First-principles data

TaPt (space group P4/mmm) by MACE-MPA-0 (machine-learned potential) -> elastic stiffness constant C44 134.1 GPa, Hill-averaged Poisson ratio 0.320, v_L (polycrystal) 4.653 km/s, polycrystalline transverse sound velocity 2.396 km/s, Debye temperature Θ_D from the average sound velocity 314.6 K
IrRh2Pt12 (space group I4/m) by PET-OMat-S (machine-learned potential) -> elastic stiffness constant C44 80.47 GPa, maximum phonon frequency at Γ (simulation cell) 181.9 cm^-1, mixing enthalpy with respect to I4/m RhPt4 and I4/m IrPt4 -1.173 meV per atom, Hill-averaged Poisson ratio 0.381, v_L (polycrystal) 4.036 km/s, polycrystalline transverse sound velocity 1.771 km/s
Y3As2Bi (space group P-3m1) by SevenNet-0 (machine-learned potential) -> elastic stiffness constant C44 40.22 GPa, Hill-averaged Poisson ratio 0.311, v_L (polycrystal) 3.931 km/s, polycrystalline transverse sound velocity 2.059 km/s, Debye temperature Θ_D from the average sound velocity 228.8 K
V4Co5 (space group I4/mmm) by PET-OMat-S (machine-learned potential) -> elastic stiffness constant C44 138.0 GPa, Hill-averaged Poisson ratio 0.328, v_L (polycrystal) 6.405 km/s, polycrystalline transverse sound velocity 3.240 km/s, Debye temperature Θ_D from the average sound velocity 478.5 K
FrK2NbO4 (space group I-42m) by PET-MAD-S 1.6 (machine-learned potential) -> elastic stiffness constant C44 5.48 GPa, Hill-averaged Poisson ratio 0.377, v_L (polycrystal) 3.315 km/s, polycrystalline transverse sound velocity 1.472 km/s, Debye temperature Θ_D from the average sound velocity 176.0 K
CsPbInBr6 (space group P312) by SevenNet-l3i5 (machine-learned potential) -> elastic stiffness constant C44 3.89 GPa, maximum phonon frequency at Γ (simulation cell) 151.8 cm^-1, Hill-averaged Poisson ratio 0.312, v_L (polycrystal) 1.794 km/s, polycrystalline transverse sound velocity 0.939 km/s, Debye temperature Θ_D from the average sound velocity 88.02 K
SnGe4S3Te2 (space group R3m) by PET-OMAD-S (machine-learned potential) -> elastic stiffness constant C44 23.74 GPa, Hill-averaged Poisson ratio 0.314, v_L (polycrystal) 3.484 km/s, polycrystalline transverse sound velocity 1.815 km/s, Debye temperature Θ_D from the average sound velocity 212.9 K
VPd2NiGe2 (space group P-4m2) by MACE-MPA-0 (machine-learned potential) (remark: doubtful: the cell is unstable against strain in DFT) -> elastic stiffness constant C44 14.87 GPa, Hill-averaged Poisson ratio 0.409, v_L (polycrystal) 4.354 km/s, polycrystalline transverse sound velocity 1.710 km/s, Debye temperature Θ_D from the average sound velocity 236.5 K
Ni15In4Sn (space group P4/mmm) by MACE-MPA-0 (machine-learned potential) -> elastic stiffness constant C44 96.91 GPa, Hill-averaged Poisson ratio 0.300
H3SBr (space group R3m) by PBEsol+D3 (remark: doubtful: it relaxed to a cell whose proportions differ from the given one's by over 8%) -> elastic stiffness constant C44 13.46 GPa, Hill-averaged Poisson ratio 0.310
Y4ScAu5 (space group P4/mmm) by SevenNet-l3i5 (machine-learned potential) -> elastic stiffness constant C44 25.57 GPa, Hill-averaged Poisson ratio 0.388, v_L (polycrystal) 3.402 km/s, polycrystalline transverse sound velocity 1.458 km/s, Debye temperature Θ_D from the average sound velocity 172.9 K
Cs2ThI6 (space group P-3m1) by PET-MAD-S 1.6+D3(BJ) (machine-learned potential) -> elastic stiffness constant C44 1.35 GPa, Hill-averaged Poisson ratio 0.343
PdNi3GeSi (space group P3m1) by PET-OMat-S (machine-learned potential) -> elastic stiffness constant C44 50.05 GPa, Hill-averaged Poisson ratio 0.361, v_L (polycrystal) 5.283 km/s, polycrystalline transverse sound velocity 2.467 km/s, Debye temperature Θ_D from the average sound velocity 358.0 K
Nb2MoNi (space group P4/mmm) by MACE-MPA-0 (machine-learned potential) -> elastic stiffness constant C44 40.71 GPa, Hill-averaged Poisson ratio 0.374, v_L (polycrystal) 5.339 km/s, polycrystalline transverse sound velocity 2.394 km/s, Debye temperature Θ_D from the average sound velocity 320.8 K
ordered Cd0.2Zn0.8Te (space group I-4) by PET-OMat-S (machine-learned potential) -> elastic stiffness constant C44 26.69 GPa, Hill-averaged Poisson ratio 0.296, v_L (polycrystal) 3.499 km/s, polycrystalline transverse sound velocity 1.883 km/s, Debye temperature Θ_D from the average sound velocity 199.6 K
BaGaAl (space group P-6m2) by MACE-MPA-0 (machine-learned potential) -> elastic stiffness constant C44 21.17 GPa, Hill-averaged Poisson ratio 0.235, v_L (polycrystal) 3.844 km/s, polycrystalline transverse sound velocity 2.263 km/s, Debye temperature Θ_D from the average sound velocity 241.4 K